We ran transition-state theory on r2SCAN+rVV10 on the etch step (*Ge)2(*SiH)SiH + HCl(g) → (*Ge)2SiHCl + *SiH2 (HCl breaking the Si-Si dimer bond; Ge in place of two of the site's Si neighbours) on (2×1)-reconstructed Si(100) carrying one H on every dimer atom (lateral cell area of 1.18 nm²) (remark: this method missed its lab check on barriers) and found that its log10 of the reaction rate per free site (s⁻¹) from the gas at 1 Torr and 25 °C is -16.3, its log10 of the reaction rate per free site (s⁻¹) from the gas at 1 Torr and 250 °C is -7.9, its log10 of the reaction rate per free site (s⁻¹) from the gas at 1 Torr and 600 °C is -3.4 and its log10 of the rate constant (s⁻¹) from the adsorbed state at 25 °C is -9.6.